Crystal; Space group; Theory; Result
NaLa16Cu15Sb32; I-42m; r2SCAN+rVV10; "mass density 7.38 g/cm³; decomposition energy (negative if stable) 13 meV/atom; E_coh per atom 4.28 eV per atom; density of states at the Fermi level 0.37 per eV per atom"
trigonal CGeTaV; P-3m1, #164; r2SCAN meta-GGA; "particle elongation (Gibbs–Wulff construction) 1.18; flatness of the minimum-surface-energy crystal shape 1; largest {hkl} Wulff area fraction 38 %; mean surface energy of the equilibrium morphology 1.996 J m-2; 5 nm particle formation energy -0.301 eV per atom; Wulff crystal sphericity 0.94"